Simulation summary

Within LDA + Kubo-Greenwood on PBEsol geometries, randomly placed Zr atoms on Al sites in Al (space group Fm-3m) (2.9 per 100 lattice sites, atoms at rest, averaged over directions) is found to have a residual resistivity ρ0 of 14.4 uOhm cm and a specific residual resistivity of the defects ρ0/c of 5.0 μΩ cm per % of sites.
Within PBEsol + Kubo-Greenwood, randomly placed Zr atoms on Al sites in Al₂Cu (space group I4/mcm, tetragonal) (Al-site fraction 4%, overall site fraction 2.9/100, no phonons, direction-averaged) (remark: many defects may have changed form on relaxing) is found to have a residual resistivity ρ0 of 30.6 uOhm cm and a specific residual resistivity of the defects ρ0/c of 11 μΩ cm per % of sites.
Randomly placed F atoms on Cu sites in Cu (space group Fm-3m, cubic) (defect-to-lattice-site ratio 2.9:100, frozen ions, orientationally averaged) was studied in r2SCAN + Kubo-Greenwood on PBEsol geometries (remark: many defects may have changed form on relaxing), where its residual resistivity ρ0 equals 11.5 uOhm cm and its specific residual resistivity of the defects ρ0/c equals 4.0 μΩ cm per % of sites.